Simulation summary

GdSeO3Cl(010) surface (Pnma, No. 62), 3.5 Å film / PBEsol+SOC / surface energy per unit area: 0.43 J/m^2
Li2NiIn(110) surface (F-43m, No. 216), 8.7 Å film / GGA-PBEsol / surface energy per unit area: 1.04 J/m^2
Y5AuTe4(001) surface (I4/m, No. 87), 9.1 Å film / r²SCAN / surface energy per unit area: 0.57 J/m^2
LaPdGa(10-10) surface (P-62m, No. 189), 6.2 Å film / r²SCAN / surface energy per unit area: 1.13 J/m^2
LiMgCl2Br(010) surface (P2_1/m, No. 11), 11.3 Å film / rVV10 (remark: doubtful: it includes the strain energy of another functional's geometry) / surface energy per unit area: 0.35 J/m^2
Y2RhGa3(10-10) surface (P6_3/mmc, No. 194), 14.2 Å film / vdW-DF-C09 (remark: doubtful: it includes the strain energy of another functional's geometry) / surface energy per unit area: 1.44 J/m^2
MoRu2Al(110) surface (P4/mmm, No. 123), 8.4 Å film / GGA-PBEsol / surface energy per unit area: 2.75 J/m^2
PdNiF2(11-20) surface (R-3m, No. 166), 4.3 Å film / BLYP (remark: doubtful: it includes the strain energy of another functional's geometry) / surface energy per unit area: 0.51 J/m^2
Li3ClI2(100) surface (Imm2, No. 44), 4.3 Å film / HSE / surface energy per unit area: 0.11 J/m^2
GaSn2Sb(110) surface (I-42d, No. 122), 11.2 Å film / HSE (remark: doubtful: it includes the strain energy of another functional's geometry) / surface energy per unit area: 0.61 J/m^2
rock-salt RuH(110) surface, 7.0 Å film / HSE (remark: doubtful: it includes the strain energy of another functional's geometry) / surface energy per unit area: 2.56 J/m^2
KNaZnSe2(001) surface (C2/c, No. 15), 5.4 Å film / GGA-PBEsol / surface energy per unit area: 0.28 J/m^2
ScNb2B6 (P6/mmm), (10-10) surface, 18.6 Å film / HSE (remark: doubtful: it includes the strain energy of another functional's geometry) / surface energy per unit area: 3.84 J/m^2
BaIn2Ga(010) surface (Amm2, No. 38), 7.6 Å film / PET-OMAD-S (machine-learned potential) / surface energy per unit area: 0.44 J/m^2
HfAuN(100) surface (Pmmn, No. 59), 9.2 Å film / PET-OMat-S (machine-learned potential) (remark: doubtful) / surface energy per unit area: 1.37 J/m^2
TaW2B4(100) surface (Immm, No. 71), 7.7 Å film / GGA-PBEsol / surface energy per unit area: 3.48 J/m^2
MgScGa(001) surface (Pnma, No. 62), 4.1 Å film / GGA-PBEsol / surface energy per unit area: 1.26 J/m^2
VNbO4(110) surface (C2/m, No. 12), 11.0 Å film / N12 (remark: doubtful: it includes the strain energy of another functional's geometry) / surface energy per unit area: 0.74 J/m^2
Au3Cu2 (Immm), (001) surface, 15.0 Å film / SevenNet-0 (machine-learned potential) / surface energy per unit area: 0.84 J/m^2 [measured: Cu0.4Au0.6 (alloy): mean surface energy 0.91 J/m² (1123 K)]
MoMn2B4(100) surface (Immm, No. 71), 7.5 Å film / GGA-PBEsol / surface energy per unit area: 3.46 J/m^2
SnSi3CGe3(11-20) surface (R3m, No. 160), 9.6 Å film / r²SCAN / surface energy per unit area: 1.29 J/m^2
MgHf3Pt2(110) surface (Pmc2_1, No. 26), 7.8 Å film / MS1 (remark: doubtful: it includes the strain energy of another functional's geometry) / surface energy per unit area: 1.92 J/m^2
Bi2Sb2Te3 (R-3m), (11-20) surface, 8.7 Å film / MS-B86bl (remark: doubtful: it includes the strain energy of another functional's geometry) / surface energy per unit area: 0.30 J/m^2
half-Heusler TaCoSn(110) surface (F-43m, No. 216), 10.4 Å film / PET-OMat-S (machine-learned potential) / surface energy per unit area: 2.04 J/m^2